Computed values

[r²SCAN with semicore states] amorphous In-Zn mixed oxide with a molar In-to-Zn ratio of 1:5, Zn atom (bonded to 3 O at 1.89 to 1.92 Å), quenched sample no. 3, free of defects (remark: such values missed their lab check; a learned potential made the glass): ⁶⁷Zn quadrupolar coupling constant C_Q = 55.2 MHz
[LAK on r²SCAN geometries] amorphous In-Zn mixed oxide with a molar In-to-Zn ratio of 2:1, Zn atom (bonded to 4 O at 1.93 to 2.01 Å), quenched sample no. 5, free of defects (remark: such values missed their lab check; a learned potential made the glass; the sign means little, as η is near 1): ⁶⁷Zn quadrupolar coupling constant C_Q = -14.0 MHz
[LAK on r²SCAN geometries] amorphous 2:1:3 indium-gallium-zinc oxide, Zn atom (bonded to 4 O; to 5 O without the defect; 2.74 Å from the defect) at interstitial H (charge -1; as a hydroxyl; nearest metals Ga at 2.3 Å, In at 2.7 Å, Zn at 2.7 Å, In at 2.9 Å and In at 3.0 Å) (remark: such values missed their lab check; a learned potential made the glass; the structure isn't a minimum in HSE06; it may ionize in a larger cell; metals trap two of the electrons, and in HSE06 such forms are almost never as stable as charge +1): ⁶⁷Zn quadrupolar coupling constant C_Q = -8.3 MHz
[LAK on r²SCAN geometries] amorphous In-Ga-Zn oxide (In:Ga:Zn = 10:1:1), Zn atom (bonded to 4 O; 2.82 Å from the defect) at an O vacancy holding one H (charge -1; as H on metal; the missing O was bonded to 4 In; nearest metals In at 2.0 Å, In at 2.0 Å, In at 2.5 Å, In at 2.5 Å and Zn at 3.4 Å) (remark: such values missed their lab check; a learned potential made the glass; it may ionize in a larger cell; metals trap two of the electrons, and in HSE06 such forms are almost never as stable as charge +1): ⁶⁷Zn quadrupolar coupling constant C_Q = 20.5 MHz
[LAK on r²SCAN geometries] amorphous Ga-Zn mixed oxide with a molar Ga-to-Zn ratio of 1:1, Zn atom (bonded to 5 O at 1.95 to 2.33 Å), quenched sample no. 6, free of defects (remark: such values missed their lab check; a learned potential made the glass): ⁶⁷Zn quadrupolar coupling constant C_Q = 16.5 MHz
[LAK on r²SCAN geometries] amorphous 1:1:4 indium-gallium-zinc oxide, Zn atom (bonded to 4 O; 3.93 Å from the defect) at interstitial H (charge +1; as a hydroxyl; nearest metals Zn at 2.4 Å, Zn at 2.5 Å, Zn at 2.5 Å, Zn at 2.7 Å and In at 3.2 Å) (remark: such values missed their lab check; a learned potential made the glass): ⁶⁷Zn quadrupolar coupling constant C_Q = 25.5 MHz
[HSE06 on r²SCAN geometries] amorphous Ga-Zn mixed oxide with a molar Ga-to-Zn ratio of 1:2, Zn atom (bonded to 4 O; 3.50 Å from the defect) at interstitial H (charge -1; as H on metal; nearest metals Zn at 1.6 Å, Zn at 1.7 Å, Zn at 2.0 Å, Zn at 2.7 Å and Zn at 3.4 Å) (remark: such values missed their lab check; a learned potential made the glass; usually not the lowest form at this charge; the sign means little, as η is near 1): ⁶⁷Zn quadrupolar coupling constant C_Q = -32.9 MHz
[LAK on r²SCAN geometries] amorphous Ga-Zn mixed oxide with a molar Ga-to-Zn ratio of 1:5, Zn atom (bonded to 4 O; 3.33 Å from the defect) at an O vacancy holding one H (charge -1; as H on metal; the missing O was bonded to 1 Ga and 3 Zn; nearest metals Zn at 1.6 Å, Zn at 2.2 Å, Zn at 2.2 Å, Ga at 2.3 Å and Zn at 3.3 Å) (remark: such values missed their lab check; a learned potential made the glass; it may ionize in a larger cell; metals trap two of the electrons, and in HSE06 such forms are almost never as stable as charge +1): ⁶⁷Zn quadrupolar coupling constant C_Q = 26.3 MHz
[DFT-r2SCAN] amorphous In-Zn mixed oxide with a molar In-to-Zn ratio of 1:3, Zn atom (bonded to 4 O; 2.29 Å from the defect) at interstitial H (charge -1; as a hydroxyl; nearest metals Zn at 2.3 Å, Zn at 2.5 Å, Zn at 2.7 Å, In at 2.7 Å and In at 2.7 Å) (remark: such values missed their lab check; a learned potential made the glass; it may ionize in a larger cell; metals trap two of the electrons, and in HSE06 such forms are almost never as stable as charge +1): ⁶⁷Zn quadrupolar coupling constant C_Q = -17.5 MHz, EFG asymmetry parameter η = 0.08
[LAK on r²SCAN geometries] amorphous In-Zn mixed oxide with a molar In-to-Zn ratio of 1:2, Zn atom (bonded to 5 O at 1.95 to 2.46 Å), quenched sample no. 7, free of defects (remark: such values missed their lab check; a learned potential made the glass): ⁶⁷Zn quadrupolar coupling constant C_Q = 16.2 MHz
[LAK on r²SCAN geometries] amorphous In-Ga-Zn oxide (In:Ga:Zn = 5:1:6), Zn atom (bonded to 4 O at 1.96 to 2.06 Å), defect-free, quenched sample 6 (remark: such values missed their lab check; a learned potential made the glass): ⁶⁷Zn quadrupolar coupling constant C_Q = 21.1 MHz
[DFT-r2SCAN] amorphous 1:3:6 indium-gallium-zinc oxide, Zn atom (bonded to 4 O; 3.69 Å from the defect) at interstitial H (charge -1; as a hydroxyl; nearest metals Zn at 2.6 Å, Zn at 2.7 Å, Zn at 2.9 Å, Ga at 3.0 Å and In at 3.2 Å) (remark: such values missed their lab check; a learned potential made the glass; it may ionize in a larger cell; metals trap two of the electrons, and in HSE06 such forms are almost never as stable as charge +1): ⁶⁷Zn quadrupolar coupling constant C_Q = 16.3 MHz, EFG asymmetry parameter η = 0.36